Cu (space group Fm-3m, No. 225), Zr_Cu at the (111) intrinsic stacking fault / PBEsol on r2SCAN geometries (remark: not checked against measurements) / ΔE_seg (site adjacent to the fault plane, nearest position, negative = segregation favored): -0.034 eV
NiAl (space group Pm-3m), Cr on Ni's site at the antiphase boundary on (112), with a shift of 1/2[11-1] / RPBE on r2SCAN geometries (remark: not checked against measurements) / ΔE_seg (site adjacent to the fault plane, nearest position, negative = segregation favored): -0.405 eV
Si-terminated CoSi2(111) with one Si atom in the surface plane replaced by B / BEEF-vdW on rescaled rev-vdW-DF2 geometries (remark: the same calculation in rev-vdW-DF2 missed its lab check on pure metals; the thin clean slab is slightly more stable with its upper planes slid; reference state: a whole plane shifted sideways, so it may depend on the slab's size) / segregation energy E_seg with respect to the same type of site at a depth of 6.1 Å (negative if this site is favoured): -0.24 eV
Pt (space group Fm-3m, No. 225), Bi_Pt at the (111) intrinsic stacking fault / RPBE on r2SCAN geometries (remark: not checked against measurements) / ΔE_seg (site adjacent to the fault plane, nearest position, negative = segregation favored): -0.321 eV
W (space group Im-3m, No. 229), phosphorus on a tungsten site at a coherent twin boundary (CTB) on (112) / PBEsol on r2SCAN geometries (remark: not checked against measurements) / ΔE_seg (site adjacent to the fault plane, nearest position, negative = segregation favored): -0.108 eV / E_seg at the most stable site near the fault, negative for binding: -0.572 eV
Rh (space group Fm-3m, No. 225), Ca_Rh at the unstable stacking fault along the 1/6[11-2] slip path on (111) / PBEsol on r2SCAN geometries (remark: not checked against measurements) / ΔE_seg (site adjacent to the fault plane, nearest position, negative = segregation favored): -0.295 eV
InP (space group F-43m, No. 216), nitrogen on a phosphorus site at a coherent twin boundary (CTB) on (111), rotational twin, charge state 0 / r2SCAN (VASP) (remark: not checked against measurements) / ΔE_seg (site adjacent to the fault plane, nearest position, negative = segregation favored): -0.010 eV / change in the fault energy per 1% of sites (of the P sites, estimated for a dilute random solution): -0.3 mJ/m²
Sb in place of one Co atom 0.1 Å below the Co/Si-terminated CoSi(100) surface, Sb relaxes off the site / rev-vdW-DF2 (remark: this method missed its lab check on pure metals; metastable, as the impurity lies lower away from the site; reference state: metastable, as a structure with a displaced host atom lies over 1 eV lower) / segregation energy E_seg with respect to the same type of site at a depth of 4.3 Å (negative if this site is favoured): -5.13 eV
SiC (space group F-43m, No. 216), antimony on a silicon site at a coherent twin boundary (CTB) on (111), rotational twin, charge state +1 / HSE06 on r2SCAN geometries (remark: not checked against measurements) / dopant segregation energy at the site closest to the fault plane, taken from the side of the polar fault with the lower dopant energy, negative values meaning segregation is favored: 0.083 eV / minimum segregation energy over sites near the planar fault, for the side of the polar fault on which the defect has the lower energy, negative if bound to the fault: -0.004 eV
Al (space group Fm-3m, No. 225), Co_Al at the (111) intrinsic stacking fault / r2SCAN (remark: not checked against measurements; the reference site may not be converged) / ΔE_seg (site adjacent to the fault plane, nearest position, negative = segregation favored): 0.087 eV / E_seg at the most stable site near the fault, negative for binding: -0.058 eV
As in place of one N atom 2.1 Å below the TiN(100) surface / BEEF-vdW on rescaled rev-vdW-DF2 geometries (remark: the same calculation in rev-vdW-DF2 missed its lab check on pure metals; reference state: run without spin, though it may be magnetic) / segregation energy E_seg with respect to the same type of site at a depth of 4.3 Å (negative if this site is favoured): -0.10 eV
Mo (space group Im-3m), interstitial F at the coherent twin boundary on (112) / r2SCAN (remark: not checked against measurements; may not be converged with the cell's size) / E_seg at the most favorable fault site, negative for attraction to the fault: -1.351 eV